Computed values

- hexagonal AlYCO in P6_3mc, no. 186: OFR2 absorption edge at α = 10 μm⁻¹ 2.568 eV, reflectance at 589 nm 27.64 %, RI at 589 nm 3.217, optical extinction coefficient at a wavelength of 589 nm 0.005, RI at 193 nm 2.456, optical extinction coefficient at a wavelength of 193 nm 1.174
- tetragonal UYO4 in P4/mmm, no. 123, +2.4% equibiaxial strain in (001), other strain components zero: HSE06 maximum atom-resolved spin moment 1.015 μ_B